Computed values

Task: estimate the GLLB-SC result for ZrAl₂ZnN₄ in Pm (remark: doubtful).
Answer: directional harmonic mean hole mass ⟨1/m_h*⟩⁻¹ 5.576 m_e

Task: estimate the rSCAN result for Cd3ZnHgSeTe4 in C222.
Answer: directional harmonic mean hole mass ⟨1/m_h*⟩⁻¹ 0.160 m_e

Q: What does mBJ give for copper(I) chromite in C2/m (remark: doubtful)?
A: The directional harmonic mean hole mass ⟨1/m_h*⟩⁻¹ is 1.467 m_e.

Task: estimate the DFT-PBEsol result for AlInN2 in Cm (+1.5% biaxial strain in the (001) plane).
Answer: directional harmonic mean hole mass ⟨1/m_h*⟩⁻¹ 0.369 m_e, strain energy 4.843 meV atom⁻¹ and direction-averaged in-plane stress σ_ip (positive for tension) 3.984 GPa